{"formula": "Al0.125Ga0.875As0.875P0.125/InAlAs (In content 31.25%) interface (substrate: Al0.5Ga0.5As(110))", "xc": "HSE06 + SOC", "conduction band offset ΔE_c (positive if lower in Al0.125Ga0.875As0.875P0.125) [eV]": -0.012, "valence band offset ΔE_v (positive if lower in In0.3125Al0.6875As) [eV]": 0.092, "calculated bandgap of Al0.125Ga0.875As0.875P0.125 [eV]": 1.497, "calculated bandgap of In0.3125Al0.6875As [eV]": 1.578}
{"formula": "tetragonal Ta5Si3(110)/cubic PaN(110)", "xc": "r2SCAN+rVV10", "W_sep [J/m2]": 3.55, "shortest distance across the interface [angstrom]": 2.10, "work function difference (Ta5Si3 minus PaN) [eV]": 1.30}
{"formula": "K_i at the SiO2/Si(001) interface (abrupt interface model)", "case": "1.69×10¹⁴ per cm²", "xc": "DFT (r2SCAN)", "remark": "a lone dopant may differ; an idealized interface; this method failed its lab check", "interfacial segregation energy (Si bulk reference) [eV]": -4.60}
{"formula": "cubic AlP(100) on a cubic CuCl(100) substrate, coincidence cell 2", "xc": "r2SCAN+rVV10 with dielectric-dependent hybrid r2SCAN band edges", "remark": "this method missed its lab check", "valence band offset ΔE_v (positive if lower in CuCl) [eV]": -0.06, "conduction band offset ΔE_c (positive if lower in CuCl) [eV]": -0.56}
{"formula": "monolayer WTeSe stacked on monolayer ZrSe2", "xc": "HSE06 with r2SCAN's spin-orbit shift", "calculated bandgap of ZrSe2 [eV]": 1.075, "calculated bandgap of WTeSe [eV]": 1.493}
{"formula": "cubic Lu2O3(110) on a cubic LaAlO3(110) substrate", "xc": "r2SCAN+rVV10 with HSE06 band edges", "valence band offset ΔE_v (positive if lower in LaAlO3) [eV]": 0.29, "conduction band offset ΔE_c (positive if lower in LaAlO3) [eV]": 1.14}
{"formula": "RhSi/AlAs(001) metal-semiconductor junction", "xc": "DFT (r2SCAN)", "interfacial energy σ [J/m2]": 1.27}
{"formula": "cubic Mo3Ga(110)/rhombohedral KLuS2(10-14)", "xc": "r2SCAN+rVV10", "remark": "this method failed a lab check: work of separation", "W_sep [J/m2]": 1.76}
{"formula": "W in place of Ti at the interface of C49-TiSi2(010) on Si(001)", "case": "1.69×10¹⁴ per cm²", "xc": "DFT (r2SCAN)", "remark": "an idealized interface; this method failed its lab check", "electron Schottky barrier height [eV]": 0.39, "Schottky barrier height to p-type material, φ_Bp [eV]": 0.39}
{"formula": "zinc germanium nitride (ZnGeN2)", "sg": "#33", "xc": "hybrid DFT (HSE06)", "calculated bandgap including spin-orbit coupling [eV]": 3.29, "experimental value": "ZnGeN2 (orthorhombic, Pna21): band gap = 3.3 eV"}
{"formula": "Pb(100)/ML InSe contact", "xc": "r2SCAN+rVV10", "unrelaxed separation energy per unit area [J/m2]": 0.320, "interface distance d [angstrom]": 3.199, "WF of the contact [eV]": 3.954, "change in vacuum level upon adsorption of the 2D material [eV]": 0.301}
{"formula": "arsenic replacing silicon at the interface between type-A NiSi2(111) and Si(111)", "case": "1.95×10¹⁴ per cm²", "xc": "hybrid DFT (HSE06)", "remark": "an idealized interface; the same calculation in r2SCAN failed its lab check", "electron Schottky barrier height [eV]": 0.05, "Schottky barrier height to p-type material, φ_Bp [eV]": 1.10}